DFT (PBEsol) gives NaGeP (space group R3m, rhombohedral) a static relative permittivity of 14.4. DFT (PBEsol) predicts that Au₂In₂Sb (space group P-3m1, trigonal) (uniaxially strained by -3% along [11-20]) (remark: without LO-TO splitting) has a top zone-centre optical mode of 142 cm-1. mTASK gives CdBe3Se3Te (space group R3m) a computed band gap Eg of 3.18 eV. PBEsol+SOC predicts that ZrIrLiAl (space group F-43m, cubic) (keeping the ZrIrCuAl lattice) has a computed band gap Eg of 0.00 eV. r2SCAN+SOC gives Ca₃In₆Bi₂Sb (space group C2/m, monoclinic) an atomic volume of 27.8 A^3/atom. DFT (r2SCAN) predicts that ordered ScIn₀.₅Ga₀.₅O₃ (space group P-3m1, trigonal) (uniaxially strained by -1% along [0001]) has a computed minimum vertical band gap of 2.691 eV. hybrid DFT (HSE06) gives CsKLi2Te2 (space group P4mm) a computed minimum vertical band gap of 2.980 eV and a hole conductivity effective mass (directional harmonic mean) of 0.753 m_e. HISS+SOC predicts that BaMgZnAl (space group F-43m, cubic) (at 1.5 GPa) has a computed band gap Eg of 0.00 eV. DFT (r2SCAN) gives Cs2KNaOI2 (space group Immm) (remark: doubtful: the cell and its end members may not have kept one structure) a ΔE_mix vs. I4/mmm Cs₂K₂OI₂ and I4/mmm Cs₂Na₂OI₂ of -2.605 meV/atom. r2SCAN+rVV10 predicts that MgSn2 (space group R32) (remark: doubtful: it includes the strain energy of another functional's geometry) has an E_form of 0.04 eV/atom. hybrid DFT (HSE06) gives WSn₃S₆Te₂ (space group P3m1, trigonal) a density of states within about 0.4 eV of the Fermi energy of 0.155 states/eV per atom. PET-OMAD-S (machine-learned potential) predicts that HfV₃C₄ (space group Pm-3m, cubic) has an E_form of -0.52 eV/atom.